rev-vdW-DF2 run on Ti(C6H6)2(ads) → Ti(C6H6)(ads) + C6H6(ads) on Al3Ti(110) with Al termination (remark: DFT didn't follow the whole path) finished: Ti–C distance in the transition state, breaking bond = 2.88 Å, absolute value of the transition-state imaginary frequency, frozen slab = 51 cm^-1, transition-state net Bader charge of the adsorbate = 0.47 e, change in forward activation energy on including zero-point energy = 0.00 eV
rev-vdW-DF2 run on reaction Ti(N(CH3)2)(Cp)* → Ti(N(CH3)2)* + (Cp)* on N/Ti-terminated TiN(100) finished: Ti–C distance in the transition state, breaking bond = 4.17 Å, absolute value of the transition-state imaginary frequency, frozen slab = 57 cm^-1, transition-state net Bader charge of the adsorbate = -0.09 e, change in forward activation energy on including zero-point energy = -0.07 eV
rev-vdW-DF2 run on reaction Ti(N(CH3)2)2(C2H4)Cl* → Ti(N(CH3)2)2Cl* + C2H4* on Al-terminated γ-TiAl(110) (remark: the program warned about an electronic state) finished: Ti–C distance in the transition state, breaking bond = 3.99 Å, absolute value of the transition-state imaginary frequency, frozen slab = 166 cm^-1, transition-state net Bader charge of the adsorbate = -1.93 e, change in forward activation energy on including zero-point energy = -0.07 eV
rev-vdW-DF2 run on reaction Ti(CH3NCH2)(N(CH3)2)2(Cp)* → Ti(N(CH3)2)2(Cp)* + CH3NCH2* on Si-terminated C54-TiSi2(111) finished: Ti–C distance in the transition state, breaking bond = 2.46 Å, absolute value of the transition-state imaginary frequency, frozen slab = 451 cm^-1, transition-state net Bader charge of the adsorbate = -1.05 e, change in forward activation energy on including zero-point energy = -0.08 eV